Within PBEsol, Co-site Ru in AlCoMn2 (space group F-43m) (1/8 substitution) (remark: doubtful) is found to have a net magnetic moment of the simulation cell (spin only) of 15.09 Bohr magnetons and a max. atomic spin moment ms of 2.490 Bohr magnetons. Within r2SCAN, IrRh3 (space group Pm-3m) is found to have a density of electronic states g(E) within roughly 0.2 eV on either side of the Fermi level of 1.217 states/eV per atom and an average band velocity magnitude at EF of 5.292 10⁵ m/s.